## IrNi3Ge2 (P3m1)
r²SCAN results
density of states within about 0.4 eV of the Fermi level: 0.577 states/eV per atom

## tetragonal Pt$_{5}$CuAl$_{4}$ (P4/mmm, no. 123), on the lattice of Ni5CuAl4
LAK results
density of states within about 0.2 eV of the Fermi level: 0.309 states/eV per atom